Computed values

monoclinic HfO<sub>2</sub>(-111), OH-terminated with 2.3 terminal and 2.3 bridging groups per nm², to which 0.8 HF per nm² were added, recoil ejection of F from the surface, outward normal impulse on the fluorine atom, bound to 1 surface hafnium atom and recessed 0.16 Å from the highest atom, recoil energy 8.036 eV, one trajectory in a 1.31 nm² cell at 0 K
functional: r2SCAN molecular dynamics
force pulling the F back (at 6.12 fs): 2.85 eV/Å
force pulling the F back (at 12.89 fs): 2.25 eV/Å
force pulling the F back (at 19.12 fs): 1.67 eV/Å
force pulling the F back (at 27.3 fs): 1.20 eV/Å
force pulling the F back (at 36.16 fs): 0.85 eV/Å
force pulling the F back (at 43.66 fs): 0.63 eV/Å

MgO(100) with each replaced O exchanged for 2 F, 5.7 per nm², starting from the bare surface, recoil ejection of F from the surface, outward normal impulse on an outermost fluorine atom bound to the surface via 3 magnesium neighbors, recoil energy 10.26 eV, one trajectory in a 1.41 nm² simulation cell at 0 K
functional: r2SCAN molecular dynamics
remark: the fragment may still share charge with the slab where its flight was stopped
force pulling the F back (at 42.89 fs): 1.47 eV/Å
force pulling the F back (at 51.71 fs): 1.10 eV/Å